Computed values

HSE06 run on β-silicon nitride (space group P63/m), mercury replacing silicon (Hg_Si), charge 0, spin 1, about Cs symmetry, nucleus: Hg with 4 N at 2.04 to 2.16 Å, part of the defect, 2.16 Å from the atom with the most spin (remark: the isotropic part lacks core polarization) finished: smallest principal ¹⁹⁹Hg hyperfine interaction constant by absolute value = -428 MHz, intermediate-magnitude principal value of the ¹⁹⁹Hg hyperfine tensor = -549 MHz, largest-magnitude principal value of the ¹⁹⁹Hg hyperfine tensor = -587 MHz